First-principles data

HISS gives a Ge vacancy near the pseudomorphic Si0.5Ge0.5/Si(001) interface (3.5 Å from interface 1 on the Si0.5Ge0.5 side) (remark: one site in one model; a nearby site is lower; a lower state of another sort isn't counted; the same calculation in HSE06 missed its lab check) a trap energy ET − EV for the 0/-1 transition, with respect to the Si0.5Ge0.5 valence band of 0.48 eV.
TASK gives an O vacancy with added 2 H near the interface of orthorhombic Hf0.5Zr0.5O2(100) on amorphous Al2O3 (0.7 Å into the amorphous Al2O3 from interface 1) (remark: one site in one model; one charge is only metastable; the passivant doesn't stay bonded at the defect; the same calculation in HSE06 missed its lab check) a Fermi energy, from the orthorhombic Hf0.5Zr0.5O2 VBM, at which charge states +3 and +2 are equally stable of 0.17 eV.
HSE06 hybrid DFT predicts that the Au_Ga defect in monoclinic InGaZnO4 in P2/m, monoclinic (row-ordered Ga/Zn, charge state -1, S = 1/2, approximate Cs symmetry) has a total spin population on the Au atoms of 0.54 electrons, a total spin population on the Ga atoms of 0.00 electrons, a total spin population on the In atoms of 0.00 electrons, a total spin population on the O atoms of 0.46 electrons and a total spin population on the Zn atoms of 0.00 electrons.
ωB97M-V/SMD//B3LYP-D4 gives the second intermediate in the aqueous cleavage of the Si-N bond of SiF2-NH in the ring SiF2NH(SiH2NH) (a cluster model of silicon nitride) by water (helped by H3PO4) (3 further explicit waters, etchant at 1 mol/L, associative path; at this point: adduct) a Si–N(leaving group) Wiberg bond index of 0.79, a partial charge on the central Si from IAO population analysis of 1.92 e, a partial charge on the leaving nitrogen from intrinsic atomic orbital analysis of -1.19 e and a new-bond Si–O Wiberg index of 0.64.
LDA on r2SCAN+rVV10 geometries gives a suspended 6-cation-layer-thick TiO2 membrane cut parallel to the (101) plane of anatase (I41/amd) (2×1, bare, 1 Mg for Ti and 1 O vacancy per cell (39 Å²), dopants in the cation layer just beneath the outermost one) (remark: the same calculation in r2SCAN+rVV10 missed its lab check) a Mg dopant segregation energy from the center of the film (negative favors segregation) of -0.064 eV per Mg.
r2SCAN meta-GGA predicts that InAlP2 (P-4m2) with Se on 6.25% of the P sites (1.4×10²¹ cm⁻³) (ordered alloy, periodic array of neutral dopants, at the undoped r2SCAN lattice) (remark: the same calculation in HSE06 missed its lab check) has a relative change in optical effective mass due to spin-orbit coupling for the undoped host with rigid bands at the same electron density of 1 %.
PBEsol on r2SCAN geometries predicts that vacancy-mediated migration of Bi in hexagonal Hf in P63/mmc, hexagonal (substituting for Hf, as a complex with a vacant Hf site) (remark: not checked against measurements) has a migration barrier within the (001) plane of 0.86 eV, an upper bound on the migration barrier for three-dimensional diffusion of 1.03 eV, a peak energy of the highest impurity–vacancy exchange step, measured from the most strongly bound impurity–vacancy pair of 0.86 eV and an impurity–vacancy binding energy (positive if attractive) of 0.32 eV.
r2SCAN molecular dynamics gives one impact of a neutral 25 eV Cl atom on free-standing SLG (normal impact, aim point at in-plane distances of 1.10 and 1.11 Å from two outermost-layer C atoms, sample at 0 K, depths referenced to the topmost host atom, negative outward) (remark: one trajectory, not a mean) an instantaneous depth of the bombarding particle 0.8 fs into the trajectory of -3.26 angstrom, an instantaneous depth of the bombarding particle 6 fs into the trajectory of -2.63 angstrom, an instantaneous depth of the bombarding particle 11.3 fs into the trajectory of -2.01 angstrom, an instantaneous depth of the bombarding particle 17.7 fs into the trajectory of -1.33 angstrom, an instantaneous depth of the bombarding particle 23.3 fs into the trajectory of -0.88 angstrom and an instantaneous depth of the bombarding particle 26.9 fs into the trajectory of -0.70 angstrom.
RPBE//rev-vdW-DF2 predicts that the reaction CH3CCHC(CH2)O* → CH2C(O)CHC* + CH3* on Al-terminated Ni2Al3(10-11) (remark: not checked against measurements) has a reaction energy with each species adsorbed separately of -0.93 eV.
PBEsol ΔSCF on r2SCAN geometries predicts that an N atom (bonded to 6 Ti at 2.09 to 2.14 Å; 3.1 Å from the defect's centre; 4.3 Å into the electrode from the electrode's outer plane) at an N vacancy (4.3 Å into the electrode from the electrode's outer plane) in a stack of TiN(001)/m-ZrO2(010)/TiN(001) stack with 5.5 extra O atoms per nm² (remark: atoms' shifts narrowly missed their lab check; one small model of the interface) has a N 1s CEBE (zero at EF, scale calibrated to one measured line) of 397.54 eV, a ΔEB(N 1s) relative to the electrode-interior average without the defect of 0.14 eV, an initial-state contribution to the N 1s core-level shift relative to the mean line position inside the electrode without the defect of 0.11 eV and a N 1s CLS, final-state part (ref. electrode interior mean, no defect) of 0.03 eV.
r2SCAN meta-GGA gives NbN in Fm-3m (in uniaxial strain normal to (110), lateral lattice held) (remark: not checked against measurements; in r2SCAN the structure is unstable, or nearly so, even before it's strained; earlier instabilities weren't tested) a theoretical strength σth without Poisson contraction (uniaxial strain, first Cauchy stress peak) of 49.7 GPa, an engineering tensile strain at peak stress of 39 % and an ideal strength normalized by the longitudinal modulus of 0.103.
LC-ωPBE-D3(BJ)/SMD//B3LYP-D4 predicts that the aqueous oxidation of the Si-Si bond of SiH2(SiH3)-SiH3 (a cluster model of silicon) by H2O2 (4 further explicit waters, etchant at 1 mol/L, multistep oxidation) (remark: this method missed its lab check) has an overall free-energy barrier ΔG‡ (25 °C, largest climb from the reactants or any earlier minimum) of 134.5 kJ/mol and a log10(k_Eyring/s⁻¹) per bond at 25 °C with 1 mol/L etchant of -10.8.